DFT results

When the etch step (*O)2Si(OH)2 + H2O(g) + NH3(g) → (*O)Si(OH)3 + *OH + NH3(g) (H2O breaking the Si-O back bond, with NH3 as the proton's relay; once the site has reacted with 1 H2O) on SiO2(101) surface in the α-cristobalite phase with a silanol number of 4.9 OH/nm² (single silanols) (supercell cross-section 1.63 nm²) is calculated with HSE06-D3(BJ)//r²SCAN+rVV10, the calculated pre-reaction bandgap of the thin slab with surface states is 7.73 eV, the vacuum-referenced highest occupied eigenvalue of the slab prior to the step is -9.36 eV, the vacuum-aligned LUMO level of the starting slab is -1.63 eV, the calculated band gap Eg of the thin slab after reaction (surface states included, any gas-phase product removed) is 7.16 eV, the slab HOMO energy vs. vacuum after reaction, with any gas-phase product removed is -8.62 eV and the lowest unoccupied energy level of the slab relative to vacuum after the reaction step and removal of any gaseous product is -1.46 eV.